{"compound": "MoCo₂", "space_group": "Cmcm", "system": "under an applied pressure of 20 GPa", "method": "DFT-r2SCAN", "D(E) averaged from about 0.2 eV below to about 0.2 eV above E_F [states/eV per atom]": 0.940}
{"compound": "SnGe3", "space_group": "P3m1", "method": "r2SCAN-L", "D(E) averaged from about 0.2 eV below to about 0.2 eV above E_F [states/eV per atom]": 0.055}
{"compound": "CrPb2", "space_group": "I4/mmm", "method": "DFT (LDA)", "remark": "not the ground state", "D(E) averaged from about 0.2 eV below to about 0.2 eV above E_F [states/eV per atom]": 0.725, "⟨v_F⟩ [10⁵ m/s]": 5.532, "DOS spin polarization near E_F [%]": 31.34, "maximum atom-resolved spin moment [μ_B]": 3.795}
{"compound": "MgRhPtAu", "space_group": "Pmmm", "method": "DFT-HSE06", "D(E) averaged from about 0.2 eV below to about 0.2 eV above E_F [states/eV per atom]": 0.682, "⟨v_F⟩ [10⁵ m/s]": 4.885, "Voigt–Reuss–Hill shear modulus [GPa]": 61.64, "Hill Young's modulus E_H [GPa]": 164.9, "Hill-averaged Poisson ratio": 0.338, "polycrystalline longitudinal sound velocity [km s⁻¹]": 4.236}
{"compound": "Ca₂PdAgP₂", "space_group": "P6̄m2", "system": "same cell size and shape as Ca₂PdCuP₂", "method": "HSEsol+SOC", "D(E) averaged from about 0.2 eV below to about 0.2 eV above E_F [states/eV per atom]": 0.138}
{"compound": "Rh₃Sn", "space_group": "I4/mmm", "method": "DFT-HSE06", "D(E) averaged from about 0.2 eV below to about 0.2 eV above E_F [states/eV per atom]": 0.773, "⟨v_F⟩ [10⁵ m/s]": 3.374}
{"compound": "double perovskite Ba₂ErTaO₆", "method": "DFT-PBEsol", "D(E) averaged from about 0.2 eV below to about 0.2 eV above E_F [states/eV per atom]": 1.041, "DOS spin polarization near E_F [%]": -100, "maximum atom-resolved spin moment [μ_B]": 2.846}
{"compound": "Ru₂CuAl", "space_group": "Fm3̄m", "method": "WC", "D(E) averaged from about 0.2 eV below to about 0.2 eV above E_F [states/eV per atom]": 1.215, "⟨v_F⟩ [10⁵ m/s]": 3.596}
{"compound": "Ba₂TiMnSe₆", "space_group": "P3̄m1", "system": "(0001) plane strained biaxially by +2.25%, remaining dimensions unchanged", "method": "r2SCAN+SOC", "remark": "not the ground state", "D(E) averaged from about 0.2 eV below to about 0.2 eV above E_F [states/eV per atom]": 0.203, "maximum atom-resolved spin moment [μ_B]": 3.306, "largest absolute orbital contribution to an atom's magnetic moment [μ_B]": 0.028}
{"compound": "NbRuAl", "space_group": "Cmcm", "system": "same cell size and shape as ZrRuAl", "method": "DFT-r2SCAN", "D(E) averaged from about 0.2 eV below to about 0.2 eV above E_F [states/eV per atom]": 0.528, "polarization-averaged intraband plasma energy [eV]": 3.984, "(ρλ)_avg over directions [10⁻¹⁶ Ω m²]": 15.00}
{"compound": "OsInOCl4", "space_group": "C2/m", "method": "r2SCAN+rVV10", "D(E) averaged from about 0.2 eV below to about 0.2 eV above E_F [states/eV per atom]": 0.307}
{"compound": "NiAs-type TiSe", "system": "under biaxial strain of +2% in the (112̄0) plane", "method": "DFT (LDA)", "D(E) averaged from about 0.2 eV below to about 0.2 eV above E_F [states/eV per atom]": 0.625, "strain energy [meV atom⁻¹]": 9.913, "average in-plane stress (tensile positive) [GPa]": 5.050}